Computed values

Within HSE06, the Mn$_{2}$CrSrF$_{8}$ (100) surface [Cmmm, orthorhombic] (7.0 Å film) (remark: not the ground state) is found to have a calculated band-gap energy of 2.4 eV.

The (10-10) surface of BaIrO3 [P63mc] (9.9 Å film) was studied in HSE06, where its calculated band-gap energy equals 0.0 eV. Experimentally, bulk BaIrO3 (9R, C2/m) has an optical gap of 0.15 eV (single crystal, approximate, gap opening below the 180 K magnetic transition).

Sn$_{2}$Se$_{3}$ [Pnma, orthorhombic] was studied in LDA, where its calculated band-gap energy equals 0.3 eV.

Au$_{3}$Pd$_{4}$Sc [I4/mmm, tetragonal] was studied in HSE06, where its calculated band-gap energy equals 0.0 eV.

The (11-20) surface of Sc4InBiN2 [P-6m2] (6.6 Å film) was studied in HSE06, where its calculated band-gap energy equals 0.0 eV.

the NiCuSrP$_{2}$ (100) surface [I$\bar{4}$m2, tetragonal] (10.0 Å film) was studied in rMS-RPBEl, where its calculated band-gap energy equals 0.0 eV.

the Zn$_{2}$Ag$_{3}$La (10$\bar{1}$0) surface [P6$_{3}$/mmc, hexagonal] (11.8 Å film) was studied in HSE06, where its calculated band-gap energy equals 0.0 eV.

Within HSE06, a (001) film of Mg4PdBi (about 10 Å thick (on the ordered crystal's own axes), with Zn for the outermost Mg) is found to have a calculated band-gap energy of 0.0 eV.